Computed values

Bi<sub>2</sub>O<sub>5</sub>Tc (#12) by r2SCAN -> density 8.39 g/cm3, energy relative to the most stable decomposition products 21 meV per atom, cohesive energy E<sub>c</sub> 4.55 eV atom⁻¹